PbSnSeTe (P4/mmm), external pressure of 1 GPa | LDA | change in volume -1.788 %
cesium potassium chloride (CsKCl2) (R-3m), external pressure of 2 GPa | PBEsol | change in volume -9.220 %
In2SeS (P3m1), external pressure of 6 GPa | PBE+D3(BJ) | change in volume -12.56 %
sodium copper chloride (Na2CuCl3) (P-3m1), external pressure of 3 GPa | PBEsol | change in volume -6.463 %
intermetallic ThAu2 (P6/mmm), external pressure of 1.5 GPa | r2SCAN | change in volume -1.304 %
ZrTiS4 (P-4m2), at 2 GPa | PBEsol | change in volume -1.873 %
calcium lead titanium oxide (CaPbTi2O6) (P4mm), external pressure of 7.5 GPa | PBE | change in volume -12.01 %
lead zirconium hafnium oxide (Pb2ZrHfO6) (P4/mmm), external pressure of 3 GPa | PBE | change in volume -1.788 %
intermetallic Hf2Nb (P-3m1), external pressure of 2 GPa | PBE | change in volume -1.623 %
lutetium niobate (P-4m2), external pressure of 8 GPa | r2SCAN | change in volume -3.841 %
vanadium cobalt boride (VCoB2) (I-4m2), external pressure of 7.5 GPa | PBEsol | change in volume -2.345 %
gadolinium yttrium nitride (GdYN2) (P-6m2), external pressure of 10 GPa | PBEsol | change in volume -6.326 %
R8 Si (R-3), at 2.5 GPa | PBE | change in volume -2.905 %
tungsten molybdenum carbide (WMo2C3) (P-6m2), external pressure of 9 GPa | PBEsol | change in volume -2.217 %
In3Ga2BN6 (P3m1), at 2.5 GPa | PBE | change in volume -1.673 %
α-bismuth ferrite, external pressure of 5 GPa | PBE | change in volume -4.530 %
intermetallic YbPd2Pb2 (I4/mmm), external pressure of 3 GPa | PBEsol | change in volume -3.765 %
intermetallic MoAl2 (I4_1/amd), external pressure of 2 GPa | PBE | change in volume -1.341 %
tantalum niobium nitride (Ta2Nb3N5) (R-3m), external pressure of 5 GPa | PBE | change in volume -1.536 %
Pt2Au2CdGe (P-6m2), at 4.5 GPa | PBE | change in volume -2.953 %
intermetallic Mg2PtPb (P6_3/mmc), external pressure of 0.5 GPa | PBEsol | change in volume -0.619 %
Al3BN4 (P3m1), external pressure of 4 GPa | LDA | change in volume -1.661 %
L10 NiFe (P4/mmm), external pressure of 15 GPa | PBEsol | change in volume -6.019 %
Al2PSb (P4/mmm), external pressure of 6 GPa | PBEsol | change in volume -6.233 %
intermetallic LiAgSn2 (P-3m1), external pressure of 0.5 GPa | PBE | change in volume -1.828 %
niobium tungsten oxide (NbWO5) (I4mm), external pressure of 3 GPa | PBEsol | change in volume -2.114 %
Si3C2Ge (P3m1), external pressure of 2 GPa | PBEsol | change in volume -1.283 %
rhombohedral antimony triiodide, external pressure of 8 GPa | PBE+D3(BJ) | change in volume -22.30 %
barium aluminum zirconium oxide (BaAl2ZrO6) (P4/mmm), external pressure of 5 GPa | PBEsol | change in volume -2.330 %
manganese niobium phosphide (MnNbP2) (P-3m1), external pressure of 4.5 GPa | PBE | change in volume -2.839 %
SrLa2Sn3O9 (P-3m1), at 2.5 GPa | PBEsol | change in volume -2.452 %
Pb2ZrTiO6 (P4/mmm), at 9 GPa | r2SCAN | change in volume -4.487 %